Calculated properties

ScFe4Si2 in Pnnm, no spin by DFT (r2SCAN) → formation energy -0.13 eV/atom
In3Te2S2 in C2/m by DFT (r2SCAN) → formation energy -0.51 eV/atom
hexagonal RuB2 in P6/mmm, hexagonal by DFT (r2SCAN) → density 7.95 g/cm³, energy above competing phases 475 meV/atom, cohesive energy 6.06 eV/atom, states at Fermi level 0.67 per eV per atom; vs expt.: RuB2 (Pmmn): density 7.567 g/cm³ (X-ray)
orthorhombic CaSO3 in Pnma, orthorhombic by DFT (r2SCAN) → lattice thermal conductivity in its best direction at 300 K by the Boltzmann equation in r2SCAN 3.26 W/(m K)
tetragonal AgCuZnSnTe4 in I-4, tetragonal by DFT (r2SCAN) → volume 30.4 Å³/atom
monoclinic LaSbS3 in P21/c, monoclinic by r²SCAN+rVV10 → lattice thermal conductivity in its best direction at 300 K by the Boltzmann equation in r2SCAN 1.14 W/(m K)
α-Ta5Si3 in I4/mcm, tetragonal by DFT (r2SCAN) → bulk modulus 230 GPa
rhombohedral LiYSe2 in R-3m, rhombohedral by DFT (r2SCAN) → density 4.55 g/cm³, energy above competing phases -50 meV/atom, cohesive energy 4.66 eV/atom
orthorhombic MnFe4Si3 in Amm2, orthorhombic, (100) facet by DFT (r2SCAN) → surface energy 1.83 J/m2
Al6MoO12 in R-3 by DFT (r2SCAN) → mean linear thermal expansion at 300 K in the full quasi-harmonic approximation by r2SCAN 7.8 10⁻⁶/K, share of the positive part of the expansion at 300 K that modes with a negative Grüneisen parameter cancel, by r2SCAN 0.00 %
chalcopyrite NaPN2 by hybrid DFT (HSE06) → calculated band gap 6.17 eV
tetragonal Y2Tl3 in P4/m, tetragonal, (310) facet by DFT (r2SCAN) → surface energy 0.79 J/m2
hexagonal CdWN2 in P63/mmc, hexagonal by DFT (r2SCAN) → net magnetic moment 0.00 μB/atom
Ba3As2P in P-62m, temperature: 300, mass of: P, mass: 300.0 by Boltzmann equation in r²SCAN+rVV10, with P's mass set to 300 → mean lattice thermal conductivity at 300 K by the Boltzmann equation in r2SCAN, with one element's mass changed 1.45 W/(m K), lattice thermal conductivity in its best direction at 300 K by the Boltzmann equation in r2SCAN, with one element's mass changed 1.54 W/(m K), lattice thermal conductivity in its worst direction at 300 K by the Boltzmann equation in r2SCAN, with one element's mass changed 1.41 W/(m K), ratio of the best direction's lattice thermal conductivity to the worst's at 300 K by the Boltzmann equation in r2SCAN, with one element's mass changed 1.10, mean lattice thermal conductivity with one isotope of each element at 300 K by the Boltzmann equation in r2SCAN, with one element's mass changed 1.46 W/(m K), mean width of the phonons, as a share of their frequency, at 300 K by the Boltzmann equation in r2SCAN, with one element's mass changed 2.40 %
monoclinic Co3Pd4 in C2/m, monoclinic by DFT (r2SCAN) → largest atomic moment 2.24 μB, magnetisation 0.92 T, size of the spin polarisation at Fermi level 66 %, lead of parallel spins over the best other order 63 meV per magnetic atom
Rb3DyNb2O8 in P-3m1 by hybrid DFT (HSE06) (remark: 4f levels left out) → calculated least direct gap 6.03 eV
orthorhombic SrTa2N4 in Cmcm, orthorhombic, (110) facet by DFT (r2SCAN) → surface energy 0.99 J/m2
monoclinic Al2Si2O7 in C2/m, monoclinic by DFT (r2SCAN) → reflectance at 58.4 nm by TDDFT 19.5 %, reflectance at 30.4 nm by TDDFT 1.1 %, depth of absorption at 58.4 nm by TDDFT 5.9 nm, depth of absorption at 30.4 nm by TDDFT 19.7 nm
triclinic Ba2Ru7O18 in P-1, triclinic by r²SCAN with the gap of HSE06, with independent particles → film's extinction coefficient k at 365 nm 1.32, film's refractive index n at 365 nm 1.93
tetragonal Ba2TaS4 in I4/mmm, tetragonal, (001) facet by r²SCAN+rVV10 → work function 2.84 eV
tetragonal Sc4ZrN5 in I4/mmm, tetragonal, (001) facet by DFT (r2SCAN) → work function 2.62 eV
tetragonal Ca4InO5 in I4/m, tetragonal by r²SCAN+rVV10 → least plasma energy over polarisations 0.63 eV, ratio of the second-greatest to the greatest of the three principal plasma energies 0.17, share of sunlight that a flat surface absorbs 74 %, transmittance of daylight through a film 10 nm thick 96 %, plasmonic quality −ε1/ε2 at 633 nm 0.00, reflectance at 633 nm 11 %
InGaSe3 in P61 by HISS → calculated band gap by HISS 2.67 eV, calculated excess of the least direct gap over the band gap by HISS 0.00 eV
cubic YZr2Sn in Fm-3m, cubic by r²SCAN+rVV10 (remark: the magnetic order is undecided) → largest atomic moment 0.30 μB, magnetisation 0.11 T, size of the spin polarisation at Fermi level 62 %, lead of parallel spins over the best other order 0.0 meV per magnetic atom
tetragonal Ca2Cu6As5 in I4/mmm, tetragonal by DFT (r2SCAN) → volume 17.0 Å³/atom
CaAuBi in F-43m by the Boltzmann equation for a metal (on r²SCAN's electron-phonon coupling, with PBEsol's spin-orbit correction) → mean free path of electrons at 300 K 27.9 nm, phonon-limited resistivity at 300 K in r2SCAN, with any correction for spin-orbit coupling 43.10 μΩ cm, resistivity at 300 K of a square wire 8 nm wide in r2SCAN, with any correction for spin-orbit coupling 148.8 μΩ cm, Drude lifetime of the electrons at 300 K in r2SCAN, with any correction for spin-orbit coupling 47.8 fs, ratio of the highest to the lowest resistivity by direction in r2SCAN, with any correction for spin-orbit coupling 1.00, phonon-limited resistivity at 300 K along the best direction in r2SCAN, with any correction for spin-orbit coupling 43.10 μΩ cm
tetragonal CuAlTe2 in I-42d, tetragonal by r²SCAN+rVV10 → calculated least direct gap 1.70 eV; vs expt.: band gap 2.06 eV (approximate)
AlZr6N4 in Cmcm by r²SCAN+rVV10 → volume 14.3 Å³/atom
zircon LuVO4 by hybrid DFT (HSE06) → lattice thermal conductivity along a at 300 K by the Boltzmann equation in HSE06 5.96 W/(m K), lattice thermal conductivity along b at 300 K by the Boltzmann equation in HSE06 5.96 W/(m K), lattice thermal conductivity along c at 300 K by the Boltzmann equation in HSE06 7.39 W/(m K), free path beyond which half of the heat is carried at 300 K by the Boltzmann equation in HSE06 25.6 nm, mean lattice thermal conductivity with one isotope of each element at 300 K by the Boltzmann equation in HSE06 6.44 W/(m K), share of the heat-carrying phonons' scattering that is by four-phonon collisions at 300 K by the Boltzmann equation in HSE06 7.1 %; vs expt.: thermal conductivity 9.77 W/(m K) (zircon type, along c)
layered LiCrO2 in R-3m, rhombohedral, (0001) facet by r²SCAN+U → ionization energy 2.75 eV
orthorhombic Zr5Al in Cmmm, orthorhombic by DFT (r2SCAN) → bulk modulus 98 GPa
double perovskite Ba2InTaO6 by DFT (r2SCAN) → lattice thermal conductivity in its best direction at 300 K by the Boltzmann equation in r2SCAN 6.64 W/(m K)